Computed values

AlN, Si_Al–Hf_Al pair, charge +1, spin 1/2, about C1 symmetry, nucleus: Al with 4 N at 1.86 to 1.89 Å, 3.18 Å from the atom with the most spin / r2SCAN on HSE06 geometries (remark: sensitive to the k-mesh; the isotropic part lacks core polarization) / isotropic component of the aluminum-27 hyperfine interaction: 38.5 MHz / b(²⁷Al) = (A_∥ − A_iso)/2: 2.25 MHz